{"compound": "the aqueous cleavage of the Si-O bond of Si(CH2Cl)(CH3)2-OSiH3 (a cluster model of a silylated oxide or low-k film) by HF2⁻", "system": "3 further explicit waters, etchant at 1 mol/L, associative path", "method": "LC-ωPBE-D3(BJ)/SMD//B3LYP-D4", "remark": "this method missed its lab check", "Gibbs energy of the reactant complex relative to the separated reactants (25 °C) [kJ/mol]": 31.4, "Gibbs energy of the first transition state relative to the separated reactants (Si-F forms and 2 H transfers, 25 °C) [kJ/mol]": 82.9, "Gibbs energy of the intermediate relative to the separated reactants (adduct, 25 °C) [kJ/mol]": 79.4, "Gibbs energy of the product complex relative to the separated reactants (25 °C) [kJ/mol]": 38.4}
{"compound": "wet-etch step in which HCl in water breaks the Ga-O bond of the Ga2O3 cluster model Ga(OH)F(H2O)-OGa(OH)2(H2O)", "system": "3 more waters included explicitly, 1 mol dm⁻³ etchant with its components already associated, metal first takes up the new ligand", "method": "LC-ωPBE-D3(BJ)/SMD//B3LYP-D4", "remark": "this method missed its lab check; includes the metal's uptake of water; the metal may hold too few waters; forms with a further bridge, which can be much lower, were left out", "Gibbs energy of the reactant complex relative to the separated reactants (25 °C) [kJ/mol]": -50.4, "Gibbs energy of the first transition state relative to the separated reactants (Ga-Cl forms, 25 °C) [kJ/mol]": -12.9}
{"compound": "aqueous cleavage of the Si-Si bond of SiH(OSiH3)(SiH3)-SiH3 (a cluster model of silicon's native oxide) by water (helped by H3PO4)", "system": "extra explicit waters: 3, etchant: 1 M, mechanism: associative", "method": "ωB97M-V/C-PCM//B3LYP-D4", "remark": "this method missed its lab check", "Gibbs energy of the reactant complex relative to the separated reactants (25 °C) [kJ/mol]": 31.1, "Gibbs energy of the first transition state relative to the separated reactants (Si-O forms and H transfer, 25 °C) [kJ/mol]": 129.5, "Gibbs energy of the first intermediate relative to the separated reactants (adduct, 25 °C) [kJ/mol]": 108.5, "Gibbs energy of the second transition state relative to the separated reactants (Si-Si breaks, 25 °C) [kJ/mol]": 134.1, "Gibbs energy of the second intermediate relative to the separated reactants (with the bond broken and a new group on the center, 25 °C) [kJ/mol]": 93.8, "Gibbs energy of the product complex relative to the separated reactants (25 °C) [kJ/mol]": -71.2}
{"compound": "the aqueous cleavage of the Si-O bond of SiF3-OZr(OH)3 (a cluster model of a silicate of Zr) by water (helped by H3PO4)", "system": "3 further explicit waters, etchant at 1 mol/L, associative path", "method": "r²SCAN-D4/SMD//B3LYP-D4", "remark": "this method missed its lab check; includes the metal's uptake of water; the metal may hold too few waters; forms with a further bridge, which can be much lower, were left out", "Gibbs energy of the reactant complex relative to the separated reactants (25 °C) [kJ/mol]": -45.0, "Gibbs energy of the first transition state relative to the separated reactants (Si-O forms and 2 H transfers, 25 °C) [kJ/mol]": -26.4, "Gibbs energy of the first intermediate relative to the separated reactants (adduct, 25 °C) [kJ/mol]": -47.9, "Gibbs energy of the second transition state relative to the separated reactants (H transfer, 25 °C) [kJ/mol]": -34.0, "Gibbs energy of the second intermediate relative to the separated reactants (adduct, 25 °C) [kJ/mol]": -34.6, "Gibbs energy of the third transition state relative to the separated reactants (Si-O breaks, 25 °C) [kJ/mol]": -12.8}
{"compound": "aqueous cleavage of the Si-O bond of Si(CH3)2-O in the ring Si(CH3)2O(SiH2O)3 (a cluster model of a low-k organosilicate) by HF with H3O⁺", "system": "reactants plus 3 explicit H2O, preformed etchant complex conc. 1 M, direct non-adduct route", "method": "ωB97M-V/C-PCM//B3LYP-D4", "remark": "this method missed its lab check", "Gibbs energy of the reactant complex relative to the separated reactants (25 °C) [kJ/mol]": 39.4, "Gibbs energy of the transition state relative to the separated reactants (Si-F forms, Si-O breaks and 3 H transfers, 25 °C) [kJ/mol]": 97.0, "Gibbs energy of the product complex relative to the separated reactants (25 °C) [kJ/mol]": 16.7}
{"compound": "oxidation by aqueous H2O2 plus NH3 of the Si-Si back bond of Si(OH)2-Si on an edge of an H-capped Si10 cluster ((100) model)", "system": "3 additional explicit water molecules, 1 M preassociated etchant, stepwise oxidation", "method": "ωB97M-V/C-PCM//B3LYP-D4", "remark": "this method missed its lab check", "Gibbs energy of the reactant complex relative to the separated reactants (25 °C) [kJ/mol]": 25.8, "Gibbs energy of the first transition state relative to the separated reactants (Si-O forms, 25 °C) [kJ/mol]": 53.9, "Gibbs energy of the intermediate relative to the separated reactants (adduct, 25 °C) [kJ/mol]": 25.0, "Gibbs energy of the second transition state relative to the separated reactants (Si-O forms, Si-Si breaks, O-O breaks and H transfer, 25 °C) [kJ/mol]": 48.2, "Gibbs energy of the product complex relative to the separated reactants (25 °C) [kJ/mol]": -500.9}
{"compound": "the aqueous cleavage of the Si-O bond of Si((CH2)3NH2)(OH)2-OSiH3 (a cluster model of a low-k film or a silane's monolayer) by acid hydrolysis with H3O⁺", "system": "3 further explicit waters, etchant at 1 mol/L, associative path", "method": "PBE0-D3(BJ)/SMD//B3LYP-D4", "remark": "this method missed its lab check", "Gibbs energy of the reactant complex relative to the separated reactants (25 °C) [kJ/mol]": -32.4, "Gibbs energy of the first intermediate relative to the separated reactants (adduct, 25 °C) [kJ/mol]": 27.6, "Gibbs energy of the second intermediate relative to the separated reactants (adduct, 25 °C) [kJ/mol]": 60.8, "Gibbs energy of the product complex relative to the separated reactants (25 °C) [kJ/mol]": -15.3}
{"compound": "OH⁻ cleavage of the Si-O bond in SiH2(GeH3)-OH, a cluster model of SiGe, in aqueous solution", "system": "extra explicit waters: 3, etchant: 1 M, mechanism: associative", "method": "ωB97M-V/SMD//B3LYP-D4", "remark": "this method missed its lab check", "Gibbs energy of the reactant complex relative to the separated reactants (25 °C) [kJ/mol]": -12.5, "Gibbs energy of the first transition state relative to the separated reactants (Si-O forms, 25 °C) [kJ/mol]": 43.2, "Gibbs energy of the intermediate relative to the separated reactants (adduct, 25 °C) [kJ/mol]": 3.0, "Gibbs energy of the second transition state relative to the separated reactants (Si-O breaks and H transfer, 25 °C) [kJ/mol]": 38.0, "Gibbs energy of the product complex relative to the separated reactants (25 °C) [kJ/mol]": -13.3}
{"compound": "the aqueous cleavage of the Ta-O bond of TaO(OH)2-OTaO(OH)2 (a cluster model of Ta2O5) by HF2⁻", "system": "6 further explicit waters, etchant at 1 mol/L, a path on which the metal first binds the new group", "method": "PBE0-D3(BJ)/SMD//B3LYP-D4", "remark": "this method missed its lab check; includes the metal's uptake of water; the metal may hold too few waters; forms with a further bridge, which can be much lower, were left out", "Gibbs energy of the reactant complex relative to the separated reactants (25 °C) [kJ/mol]": -90.1, "Gibbs energy of the first transition state relative to the separated reactants (Ta-F forms, 25 °C) [kJ/mol]": -55.5, "Gibbs energy of the first intermediate relative to the separated reactants (with the bond whole and a new group other than water on the metal, 25 °C) [kJ/mol]": -106.1, "Gibbs energy of the second transition state relative to the separated reactants (Ta-F forms and 2 H transfers, 25 °C) [kJ/mol]": -75.5, "Gibbs energy of the second intermediate relative to the separated reactants (with the bond whole and a new group other than water on the metal, 25 °C) [kJ/mol]": -138.8, "Gibbs energy of the third transition state relative to the separated reactants (H transfer, 25 °C) [kJ/mol]": -102.2}
{"compound": "Si-H oxidation in Si(SiH3)(OH)2-H by ethaneperoxoic acid with HF in water (Si cluster model)", "system": "3 additional explicit water molecules, 1 M preassociated etchant, stepwise oxidation", "method": "ωB97M-V/SMD//B3LYP-D4", "remark": "this method missed its lab check", "Gibbs energy of the reactant complex relative to the separated reactants (25 °C) [kJ/mol]": 13.5, "Gibbs energy of the first transition state relative to the separated reactants (Si-O forms and 3 H transfers, 25 °C) [kJ/mol]": 61.2, "Gibbs energy of the intermediate relative to the separated reactants (adduct, 25 °C) [kJ/mol]": 44.1, "Gibbs energy of the second transition state relative to the separated reactants (H-O forms, Si-H breaks, O-O breaks and 4 H transfers, 25 °C) [kJ/mol]": 102.6, "Gibbs energy of the product complex relative to the separated reactants (25 °C) [kJ/mol]": -463.5}
{"compound": "oxidation by aqueous H2O2 plus HF of the Si-Si back bond of Si(OH)F-Si on an edge of an H-capped Si10 cluster ((100) model)", "system": "3 additional explicit water molecules, 1 M preassociated etchant, stepwise oxidation", "method": "PBE0-D3(BJ)/SMD//B3LYP-D4", "remark": "this method missed its lab check", "Gibbs energy of the reactant complex relative to the separated reactants (25 °C) [kJ/mol]": 19.1, "Gibbs energy of the first transition state relative to the separated reactants (Si-O forms and H transfer, 25 °C) [kJ/mol]": 54.7, "Gibbs energy of the intermediate relative to the separated reactants (adduct, 25 °C) [kJ/mol]": 45.8, "Gibbs energy of the second transition state relative to the separated reactants (Si-O forms, Si-Si breaks, O-O breaks and H transfer, 25 °C) [kJ/mol]": 52.2, "Gibbs energy of the product complex relative to the separated reactants (25 °C) [kJ/mol]": -486.9}